SnO2 (stannic oxide) [#227] by GGA-PBEsol → bulk modulus 89 GPa; vs experiment: SnO2 (cassiterite (rutile structure), P42/mnm): bulk modulus = 212.3 GPa (298 K, adiabatic)
In2Al3P4Sb [#44] by r²SCAN → bulk modulus 73 GPa
BaSrAl4O8 [#162] by GGA-PBEsol → bulk modulus 104 GPa
Mg3NbN3 [#63] by PET-OMat-S (machine-learned potential) → bulk modulus 106 GPa
W2Nb2CN [#156] by MACE-MPA-0 (machine-learned potential) → bulk modulus 283 GPa
MgHg2Zn2Se5 [#160] by r²SCAN → bulk modulus 54 GPa
Ba5As2OTe [#123] by GGA-PBEsol → bulk modulus 37 GPa
PtTi7 [#225] by GFN1-xTB (tight binding) → bulk modulus 153 GPa
Ca2NiO3F [#129] by PET-OMat-S (machine-learned potential) → bulk modulus 103 GPa
Na2InAlTe4 [I-4] by PET-OMat-S (machine-learned potential) (remark: doubtful: it relaxed to a cell whose proportions differ from the given one's by over 8%) → bulk modulus 21 GPa
Cd3Be2Se5 [#44] by GGA-PBEsol → bulk modulus 61 GPa
Cd2Hg2ZnTe5 [#119] by GGA-PBEsol (remark: doubtful: differences from other cells or methods may come from unequal k-meshes, smearings or other settings) → bulk modulus 43 GPa
Hf2SnSiO8 [#10] by MACE-MPA-0 (machine-learned potential) → bulk modulus 198 GPa
Cd3Mg3SSe5 [#156] by GGA-PBEsol → bulk modulus 51 GPa
Ca2MgAsN [#123] by r²SCAN → bulk modulus 74 GPa
SiC (silicon carbide) [#156] by HSE → bulk modulus 221 GPa; vs experiment: SiC (cubic, F-43m): bulk modulus = 210 GPa (293 K, polycrystal average from single-crystal data)
Al8Sn [#139] by r²SCAN → bulk modulus 81 GPa
Ca2FeN2 [#12] by PET-OMat-S (machine-learned potential) (remark: not the ground state) → bulk modulus 71 GPa
RbKC2 [#9] by PET-OMAD-S (machine-learned potential) → bulk modulus 15 GPa
CaPt3B [#99] by PET-OMat-S (machine-learned potential) → bulk modulus 155 GPa
CO2 (carbon dioxide) [#136] by r²SCAN+D3(BJ) → bulk modulus 11 GPa; vs experiment: CO2 (Pa-3): bulk modulus = 6.35 GPa (150 K, adiabatic)
InGaNSb [#156] by SevenNet-l3i5 (machine-learned potential) → bulk modulus 55 GPa
SrCaFeGeO6 [#131] by PET-OMat-S (machine-learned potential) → bulk modulus 130 GPa
Mn3Fe3Co2Ni2 [P4mm] by SevenNet-l3i5 (machine-learned potential) → bulk modulus 205 GPa